Computed values

Fe2P-type Pt2Ge (P-62m), Pd substituting for Pt (10-fold site), 16.7% Pd | PBEsol | a: 6.751 angstrom | lattice parameter c: 3.461 angstrom | average bond length at the dopant site (10 nearest neighbors): 2.710 angstrom | volume change per atom: -0.784 %
TaO2 (tantalum dioxide) (#88), vanadium at the tantalum position, 1 out of 8 | vdW-DF-cx (remark: doubtful: it includes the strain energy of another functional's geometry) | energy of substitution: 0.23 eV
La1 Sc2 Y2 (#127) | PET-OMat-S (machine-learned potential) | stiffness matrix element C44: 27.41 GPa | ν_VRH: 0.261 | longitudinal wave velocity of the polycrystalline aggregate: 3.925 km s⁻¹ | transverse sound velocity vt of the polycrystalline aggregate: 2.232 km s⁻¹ | Debye temperature from elastic constants: 235.7 K
P1 Pd3 Sr1 (#6), selenium at the phosphorus position, 1 out of 6 | HSE03 | DOS near EF (about ±0.4 eV): 0.266 states/eV per atom